Q: What does RPBE on rescaled rev-vdW-DF2 geometries give for a layer of atomic F on the Al-terminated θ-CuAl2(001) surface (9.6 F atoms/nm²) (remark: the same calculation in rev-vdW-DF2 missed its lab check on pure metals; the layer reconstructs the surface, and other reconstructions may be lower)?
A: The mean adsorption energy per F atom (F taken from gaseous HF minus ½ H2, negative if exothermic) is -1.60 eV.